When monoclinic C9H14N2O7 [No. 4] is calculated with hybrid DFT (HSE06), the calculated minimum direct energy gap is 4.80 eV and the bandgap calculated with spin–orbit coupling (SOC) is 4.75 eV.